Calculated properties

the gas-phase dissociative ionization e⁻ + CF3CHF → C2HF3 + F⁺ + 2 e⁻, parent molecule: 1,2,2,2-tetrafluoroethyl radical / r2SCAN-D4//ωB97X-D3(BJ) (remark: not checked against measurements) / thermodynamic threshold (T = 0 K): 20.63 eV
a-BN (sp²), one Ne atom, deepest energy well in a single cell, centered 2.86 Å from the closest atom of the undisturbed matrix, with a closest contact of 2.90 Å between Ne and N / r2SCAN+rVV10 (remark: not checked against measurements; the glass is a bond-switching model) / insertion energy (from the gas phase, negative when bound): -0.14 eV / vibrational zero-point contribution to the solution energy E_sol: 0.02 eV